First-principles data

Compound	Case	Functional	Remark	Result
Cu native-oxide surrogate, Cu2O(100) with 5.6 bridging OH per square nanometer	butanal adsorbed, supercell area of 1.43 nm²	r²SCAN+rVV10	-	dipole moment change per cell upon adsorption (positive end outward = positive) 0.18 e Å; shift in the adsorption energy due to zero-point vibrations 0.04 eV; entropy of adsorption in the harmonic approximation at 250 °C and 1 bar -164 J/(mol K)
clean copper (111) surface	NH3 adsorbed on a full inhibitor layer of acetylacetone (enol) (bound by Hacac → C5H7O2* + ½ H2; 2.7 per nm²), supercell area of 1.48 nm²	r²SCAN+rVV10	includes a rearrangement of the surface	dipole moment change per cell upon adsorption (positive end outward = positive) 0.07 e Å; change in work function upon adsorption -0.09 eV; shift in the adsorption energy due to zero-point vibrations 0.14 eV; entropy of adsorption in the harmonic approximation at 250 °C and 1 bar -155 J/(mol K)
amorphous SiO2 with 4.1×10¹⁴ OH/cm²	(dimethylamino)dimethyl(octyl)silane adsorbed, supercell area of 2.90 nm²	r²SCAN+rVV10	crowded by its periodic images; one patch of a glass that a learned potential made; the slab has a lower form	dipole moment change per cell upon adsorption (positive end outward = positive) 0.39 e Å; shift in the adsorption energy due to zero-point vibrations 0.03 eV; entropy of adsorption in the harmonic approximation at 250 °C and 1 bar -231 J/(mol K)
clean cobalt (0001) surface	bis(cyclopentadienyl)dihydridomolybdenum adsorbed, supercell area of 0.84 nm²	r²SCAN+rVV10	crowded by its periodic images; the adsorbed molecule has a nearly broken bond	dipole moment change per cell upon adsorption (positive end outward = positive) 0.78 e Å; change in work function upon adsorption -1.68 eV; shift in the adsorption energy due to zero-point vibrations -0.19 eV; entropy of adsorption in the harmonic approximation at 250 °C and 1 bar -189 J/(mol K)
amorphous HfO2 with 6.7 OH per nm²	H2O adsorbed on a full inhibitor layer of methoxytrimethylsilane (bound by SiMe3(OMe) + H* → SiC3H9* + CH4O; 2.5 per nm²), 1.19 nm² cell	r²SCAN+rVV10	one patch of a glass that a learned potential made	dipole moment change per cell upon adsorption (positive end outward = positive) -0.01 e Å; shift in the adsorption energy due to zero-point vibrations 0.11 eV; entropy of adsorption in the harmonic approximation at 250 °C and 1 bar -153 J/(mol K)
clean molybdenum (110) surface	H2O adsorbed on a full inhibitor layer of ethanol (bound by EtOH → C2H5O* + ½ H2; 5.9 per nm²), supercell area of 1.54 nm²	r²SCAN+rVV10	includes a rearrangement of the surface; the reference surface relaxed to a lower form	dipole moment change per cell upon adsorption (positive end outward = positive) 0.11 e Å; change in work function upon adsorption -0.13 eV; shift in the adsorption energy due to zero-point vibrations 0.04 eV; entropy of adsorption in the harmonic approximation at 250 °C and 1 bar -160 J/(mol K)
clean tungsten (110) surface	tris(dimethylamino)(methyl)silane adsorbed, supercell area of 1.13 nm²	r²SCAN+rVV10	-	dipole moment change per cell upon adsorption (positive end outward = positive) 1.19 e Å; change in work function upon adsorption -1.92 eV; shift in the adsorption energy due to zero-point vibrations 0.07 eV; entropy of adsorption in the harmonic approximation at 250 °C and 1 bar -264 J/(mol K)
non-crystalline Si3N4 with 4.3 surface NH2 and 4.3 surface NH per square nanometer	W(CO)6 adsorbed, supercell area of 1.16 nm²	r²SCAN+rVV10	one patch of a glass that a learned potential made; the slab has a lower form	dipole moment change per cell upon adsorption (positive end outward = positive) -0.20 e Å; shift in the adsorption energy due to zero-point vibrations 0.01 eV; entropy of adsorption in the harmonic approximation at 250 °C and 1 bar -172 J/(mol K)